Calculated properties

At the GGA-PBEsol level, a sulfur atom occupying an oxygen lattice site (SO) (4-fold site) in HfZr2TiO8 (Fmm2) (1 out of 16) (remark: doubtful: it relaxed to a cell whose proportions differ from the given one's by over 8%) shows a ΔE_sub of 4.1 eV.

At the GGA-PBEsol level, GaAlO3 (R-3) (remark: doubtful: it includes the strain energy of another functional's geometry) shows a formation energy of -2.5 eV per atom.

According to r²SCAN, C substituting for N (site 3 of 8) in GeSi5N8 (Pm) (1 in 16) (remark: doubtful) has a total spin magnetic moment of the cell of 1 μB.

According to LDA, a zinc atom occupying an indium lattice site (ZnIn) (site 2 of 4) in In4Ga3AlN8 (P3m1) (1 out of 12) has a calculated width of the largest electronic gap close to E_F of 0.245 eV and a calculated energy of the lowest unoccupied state relative to the highest occupied state of 0.000 eV.

At the LDA level, Bi2SeSI2 (Pmc2_1) shows an electron effective mass of 0.28 mₑ.

According to GGA-PBE, the (010) surface plane of PdSeS (P2_1/c) (8.6-Å-thick slab) (remark: doubtful: it includes the strain energy of another functional's geometry) has a surface energy γ of 0.5 J/m².

According to GGA-PBE, a (111) surface slab of PtNi3 (~8 Å thick) has a density of states within about 0.2 eV of the Fermi energy of 1.701 states/eV per atom, a spin polarization near the Fermi level of -74.96 % and a highest spin magnetic moment among all atomic sites of 0.763 μB.

At the MACE-MPA-0+D3(BJ) (machine-learned potential) level, a sheet of gamma-GaSe (R3m) (2 layers) shows a cleavage energy of 0.3 J/m².

At the PET-OMat-S (machine-learned potential) level, In5P2AsSb2 (Cm) shows an incompressibility of 46 GPa.

According to GGA-PBE, an isolated sheet of ordered W0.5Mo0.5S2 (Cm) (2-layer slab) has an electron effective mass of 0.38 mₑ.

At the GGA-PBE level, the (001) surface plane of rocksalt indium mononitride (13.9-Å-thick slab) (remark: doubtful: it includes the strain energy of another functional's geometry) shows a surface energy γ of 0.7 J/m².

According to GGA-PBE, Li substituting for Pt in MgPtO2 (R-3m) (1 in 7) has a density of states within about 0.4 eV of the Fermi energy of 0.697 states/eV per atom.

According to GGA-PBE, GaAl4P4As (Cm) (remark: doubtful) has an electron effective mass of 0.34 mₑ.

Experimentally, bulk AlP (F-43m) has a band gap of 2.52 eV (0 K, indirect). At the revPBE+D3(BJ) level, the (110) surface plane of B3 aluminum monophosphide (7.8-Å-thick slab) shows a calculated E_gap of 1.5 eV.

According to PET-OMat-S (machine-learned potential), TaTiS2Se2 (C2/m) (remark: doubtful: it includes the strain energy of another functional's geometry) has a formation energy of -1.1 eV per atom.

At the MACE-MPA-0 (machine-learned potential) level, ScInGa2O6 (R3) shows a formation energy of -2.3 eV per atom.